DFT results

| Crystal | Symmetry | System | Theory | Strain normal to the (0001) plane [%] |
|---|---|---|---|---|
| In<sub>2</sub>Ga<sub>2</sub>AlP<sub>5</sub> | No. 160 | -2.4% biaxial strain in the (0001) plane | r2SCAN | 1.240 |